Computed values

Compound & Symmetry & Functional & Result \\
\hline
K4TlF5 & I4/m & r2SCAN shifted to the HSE06 gap+SOC & long-wavelength refractive index 1.56; ε$_∞$ 2.43; RI at 589 nm 1.58; long-wavelength birefringence 0.017; double refraction for 589 nm light 0.022; Abbe number 33 \\
triclinic K$_2$U$_3$Te$_4$O$_{18}$ & #2 & r²SCAN & cell volume per atom 16.0 Å3/atom \\